Simulation summary

Task: estimate the RPBE result for Co substituting for Ni at the Σ5 (210)[001] symmetric tilt grain boundary in CsCl-type NiAl (1.36 solute atoms per nm²) (remark: not checked against measurements; the solute's site lies off the boundary plane).
Answer: segregation energy from the same sort of site in bulk NiAl (negative if bound) (most stable site) 0.02 eV